Relaxed structures from a DFT study of these cases:
- the reaction Al* + F* + C2H6(g) → Al(C2H5)* + HF(g) at a top Al atom (originally bonded to 3 F and 3 O) on fluorinated α-Al2O3(0001), with 10.2 F per nm²
- the reaction Al(C2H5)* + 2 F* → Al vacancy + AlF2(C2H5)(g) at a top Al atom (originally bonded to 3 F and 3 O) on fluorinated α-Al2O3(0001), with 10.2 F per nm²
- the reaction Al* + 3 F* → Al vacancy + AlF3(g) at a top Al atom (originally bonded to 3 F and 3 O) on fluorinated α-Al2O3(0001), with 10.2 F per nm²
- the reaction Al* + 3 F* + C2H6(g) → Al vacancy + AlF2(C2H5)(g) + HF(g) at a top Al atom (originally bonded to 3 F and 3 O) on fluorinated α-Al2O3(0001), with 10.2 F per nm²
- gaseous AlF2(C2H5)
- the reaction Al* + F* + Zn(C2H5)2(g) → Al(C2H5)* + ZnF(C2H5)(g) at a top Al atom (originally bonded to 3 F and 3 O) on fluorinated α-Al2O3(0001), with 10.2 F per nm²
- the reaction Al* + 3 F* + Zn(C2H5)2(g) → Al vacancy + AlF2(C2H5)(g) + ZnF(C2H5)(g) at a top Al atom (originally bonded to 3 F and 3 O) on fluorinated α-Al2O3(0001), with 10.2 F per nm²
- a top Al atom (originally bonded to 3 F and 3 O) carrying 1 C2H5 (the surface has 1 F fewer) on fluorinated α-Al2O3(0001), with 10.2 F per nm²

They can include metastable forms and reference structures, such as a clean host or a free molecule. Learned potentials proposed many of the starting structures, and made any amorphous part.

A slab (Al56C2F27H5O70), relaxed in r2SCAN+rVV10 with the first 42 atoms held:
160
Lattice="12.5758 0 0 -6.2879 10.891 0 0 0 30" pbc="T T F"
F 8.126 1.446 6.001
F 3.639 3.002 6.001
F -0.848 4.56 6
F 7.23 6.113 6.001
F 2.74 7.672 6
F -1.755 9.225 6
F 6.331 10.783 6
Al 0.031 0.167 7.603
Al 8.114 1.724 7.604
Al 3.624 3.28 7.603
Al -0.867 4.836 7.604
Al 7.217 6.391 7.604
Al 2.726 7.947 7.604
Al -1.766 9.503 7.603
F 8.436 0.029 8.319
F 3.944 1.584 8.319
F -0.547 3.14 8.318
F 7.538 4.697 8.318
F 3.046 6.253 8.318
F -1.445 7.808 8.318
F 6.639 9.364 8.318
O 11.106 0.622 8.385
O 1.325 1.072 8.357
O 6.614 2.178 8.385
O 9.409 2.628 8.357
O 2.123 3.734 8.385
O 4.918 4.184 8.357
O -2.368 5.29 8.385
O 0.427 5.74 8.357
O 5.716 6.846 8.385
O -4.065 7.295 8.357
O 1.225 8.402 8.385
O 4.02 8.852 8.357
O -3.267 9.957 8.384
O -0.472 10.407 8.357
Al 5.508 1.033 9.221
Al 1.017 2.589 9.221
Al 9.102 4.145 9.221
Al 4.61 5.701 9.221
Al 0.118 7.257 9.221
Al -4.372 8.813 9.221
Al 3.712 10.369 9.221
Al 2.671 0.477 9.541
Al 10.75 2.031 9.539
Al 6.248 3.582 9.545
Al -2.726 6.693 9.537
Al 5.357 8.247 9.539
Al 0.869 9.806 9.538
Al 1.765 5.132 9.552
O 4.301 0.105 10.467
O 6.819 0.518 10.489
O 9.614 0.904 10.473
O -0.206 1.671 10.467
O 2.323 2.082 10.49
O 5.125 2.451 10.475
O 7.877 3.229 10.458
O 10.41 3.645 10.49
O 0.622 4.009 10.484
O 3.385 4.778 10.465
O 5.917 5.197 10.473
O 8.714 5.572 10.472
O -1.11 6.334 10.47
O 1.42 6.751 10.486
O 4.218 7.125 10.465
O 6.988 7.892 10.459
O -3.063 8.304 10.482
O -0.265 8.682 10.471
O 2.497 9.443 10.465
O 5.019 9.866 10.488
O -4.751 10.241 10.465
Al 0.03 0.018 11.28
Al 8.084 1.575 11.288
Al 3.608 3.121 11.331
Al -0.89 4.685 11.315
Al 7.186 6.232 11.29
Al 2.711 7.777 11.297
Al -1.777 9.346 11.281
Al 5.385 1.043 11.845
Al 0.897 2.606 11.841
Al 8.942 4.177 11.809
Al 4.459 5.688 11.825
Al -0.002 7.238 11.816
Al -4.487 8.801 11.809
Al 3.593 10.355 11.798
O 11.183 0.512 12.634
O 3.872 1.67 12.646
O 6.698 2.039 12.65
O 9.175 2.524 12.601
O 4.7 4.056 12.621
O 0.192 5.595 12.633
O 5.763 6.742 12.605
O 8.305 7.15 12.632
O -1.506 7.914 12.647
O 1.283 8.293 12.624
O 3.799 8.707 12.642
O 6.577 9.475 12.618
O -3.188 9.846 12.606
O 8.391 0.138 12.654
O 1.079 0.956 12.656
O -0.64 3.215 12.697
O 2.19 3.602 12.657
O 7.442 4.808 12.659
O -2.324 5.14 12.688
O 2.952 6.354 12.662
O -0.67 10.278 12.696
Al 10.718 2.096 13.441
Al 2.705 0.547 13.533
Al 5.44 8.333 13.543
Al 0.962 9.882 13.529
Al 6.272 3.66 13.643
Al -2.65 6.796 13.587
Al 1.809 5.188 13.663
Al 8.048 1.598 13.901
Al -0.946 4.652 13.944
Al 7.073 6.251 13.869
Al 2.595 7.762 13.892
Al -1.87 9.32 13.872
Al 6.224 10.847 13.883
Al 3.533 3.101 13.955
F 7.005 0.388 14.706
F 5.102 2.73 14.716
F 0.584 4.262 14.749
O 1.472 6.68 14.749
O 6.792 7.783 14.713
O -3.005 8.231 14.718
O 5.072 9.719 14.681
F -2.232 10.801 14.713
O 9.648 1.143 14.788
O 2.496 1.916 14.763
O 7.691 3.104 14.752
O 3.2 4.652 14.776
O 6 5.143 14.754
F 8.663 5.727 14.782
O -1.33 6.19 14.778
F 4.157 7.243 14.801
F -0.327 8.825 14.809
O 2.273 9.302 14.774
O 10.497 3.462 14.876
O -4.813 10.506 14.868
O -0.363 1.408 15.049
Al 3.577 10.301 15.311
Al 8.901 4.086 15.486
Al 4.487 5.546 15.525
Al -0.031 7.101 15.522
Al -4.527 8.777 15.451
Al 1.309 1.23 15.782
Al 10.839 1.864 16.155
F 10.327 0.082 16.838
F 8.791 4.371 17.088
F 4.45 5.847 17.13
F -0.049 7.384 17.13
F -4.531 8.874 17.09
F 1.267 1.335 17.407
H 0.25 3.944 17.399
H -1.291 4.814 17.377
C -1.487 2.692 17.879
C -0.729 4.025 17.88
H 10.132 2.805 18.394
H -0.928 1.943 18.45
H -0.55 4.377 18.897

A slab (Al56C2F27H5O70), relaxed in r2SCAN+rVV10 with the first 42 atoms held:
160
Lattice="12.5758 0 0 -6.2879 10.891 0 0 0 30" pbc="T T F"
F 8.126 1.446 6.001
F 3.639 3.002 6.001
F -0.848 4.56 6
F 7.23 6.113 6.001
F 2.74 7.672 6
F -1.755 9.225 6
F 6.331 10.783 6
Al 0.031 0.167 7.603
Al 8.114 1.724 7.604
Al 3.624 3.28 7.603
Al -0.867 4.836 7.604
Al 7.217 6.391 7.604
Al 2.726 7.947 7.604
Al -1.766 9.503 7.603
F 8.436 0.029 8.319
F 3.944 1.584 8.319
F -0.547 3.14 8.318
F 7.538 4.697 8.318
F 3.046 6.253 8.318
F -1.445 7.808 8.318
F 6.639 9.364 8.318
O 11.106 0.622 8.385
O 1.325 1.072 8.357
O 6.614 2.178 8.385
O 9.409 2.628 8.357
O 2.123 3.734 8.385
O 4.918 4.184 8.357
O -2.368 5.29 8.385
O 0.427 5.74 8.357
O 5.716 6.846 8.385
O -4.065 7.295 8.357
O 1.225 8.402 8.385
O 4.02 8.852 8.357
O -3.267 9.957 8.384
O -0.472 10.407 8.357
Al 5.508 1.033 9.221
Al 1.017 2.589 9.221
Al 9.102 4.145 9.221
Al 4.61 5.701 9.221
Al 0.118 7.257 9.221
Al -4.372 8.813 9.221
Al 3.712 10.369 9.221
Al 2.671 0.477 9.541
Al 10.75 2.03 9.539
Al 6.248 3.582 9.545
Al -2.726 6.693 9.537
Al 5.357 8.247 9.539
Al 0.869 9.806 9.538
Al 1.765 5.132 9.552
O 4.302 0.105 10.467
O 6.819 0.518 10.49
O 9.614 0.904 10.474
O -0.206 1.67 10.468
O 2.323 2.082 10.49
O 5.125 2.451 10.475
O 7.877 3.229 10.458
O 10.41 3.645 10.49
O 0.622 4.009 10.484
O 3.384 4.777 10.465
O 5.917 5.196 10.473
O 8.714 5.571 10.471
O -1.109 6.334 10.47
O 1.42 6.75 10.486
O 4.218 7.125 10.464
O 6.987 7.893 10.458
O -3.062 8.304 10.481
O -0.265 8.682 10.471
O 2.497 9.443 10.465
O 5.019 9.867 10.489
O -4.751 10.241 10.465
Al 0.031 0.019 11.282
Al 8.084 1.575 11.29
Al 3.608 3.121 11.331
Al -0.89 4.685 11.315
Al 7.186 6.232 11.289
Al 2.711 7.777 11.297
Al -1.777 9.345 11.281
Al 5.385 1.043 11.845
Al 0.897 2.606 11.842
Al 8.942 4.177 11.808
Al 4.459 5.687 11.826
Al -0.001 7.237 11.816
Al -4.487 8.802 11.808
Al 3.593 10.356 11.799
O 11.183 0.515 12.638
O 3.871 1.669 12.647
O 9.174 2.524 12.601
O 4.7 4.055 12.621
O 0.193 5.594 12.634
O 5.763 6.742 12.604
O 8.304 7.151 12.629
O -1.505 7.913 12.647
O 1.283 8.293 12.623
O 3.798 8.707 12.641
O 6.577 9.476 12.617
O -3.187 9.846 12.606
O 8.392 0.138 12.655
O 1.078 0.957 12.659
O 6.698 2.039 12.652
O -0.638 3.214 12.699
O 2.189 3.601 12.659
O 7.442 4.807 12.657
O -2.323 5.14 12.684
O 2.952 6.354 12.663
O -0.67 10.277 12.696
Al 10.715 2.1 13.443
Al 2.705 0.547 13.534
Al 5.441 8.333 13.54
Al 0.962 9.882 13.528
Al 6.272 3.66 13.644
Al -2.651 6.794 13.585
Al 1.808 5.188 13.665
Al 8.047 1.598 13.904
Al -0.946 4.652 13.941
Al 7.073 6.251 13.866
Al 2.596 7.76 13.891
Al -1.871 9.319 13.872
Al 6.224 10.849 13.886
Al 3.532 3.1 13.957
F 7.004 0.387 14.707
F 5.102 2.73 14.717
O 1.471 6.681 14.747
O 6.791 7.782 14.711
O -3.005 8.23 14.716
O 5.073 9.717 14.677
F -2.231 10.8 14.712
O 9.647 1.141 14.793
O 2.495 1.915 14.763
O 7.693 3.104 14.756
F 0.58 4.265 14.759
O 3.199 4.651 14.776
O 6 5.143 14.753
F 8.665 5.729 14.769
O -1.331 6.187 14.777
F 4.155 7.241 14.804
F -0.328 8.825 14.811
O 2.272 9.301 14.772
O 10.497 3.461 14.87
O -4.811 10.503 14.866
O -0.361 1.403 15.07
Al 3.578 10.295 15.307
Al 8.905 4.091 15.484
Al 4.488 5.544 15.526
Al -0.033 7.101 15.518
Al -4.527 8.774 15.451
Al 1.317 1.221 15.788
Al 10.829 1.853 16.166
F 10.342 0.062 16.834
F 8.79 4.425 17.076
F 4.457 5.829 17.134
F -0.055 7.358 17.13
F -4.533 8.872 17.089
F 1.306 1.307 17.415
H -1.548 3.778 17.806
C 10.996 2.69 17.899
H -0.575 2.39 18.224
H 8.969 2.57 18.722
C 9.986 2.279 18.982
H 10 1.202 19.152
H 10.226 2.76 19.931
